Calculated properties

| Crystal | Space group | System | Method | Remark | Result |
|---|---|---|---|---|---|
| trigonal Ga4Te2SeS | #156 | neutral Ga on the Te site (site 1 of 2), 32-atom cell, μi = μi(pure element) | PET-MAD-S 1.6+D3(BJ) (machine-learned potential) | - | defect formation energy 2.8 eV |
| zincblende SiGe | - | (110) surface plane, 4.0 Å layer with hydrogen surface passivation | HSE06 hybrid DFT | - | ionization energy 5.5 eV |
| PdAu | P-6m2 | (11-20) surface, 5.6 Å film | DFT (PBE) | - | work function 5.2 eV |
| Mg6HgSn | P4/mmm | neutral Sn vacancy, 32-atom cell, from the pure elements | DFT (PBE) | doubtful | defect formation energy 1.5 eV |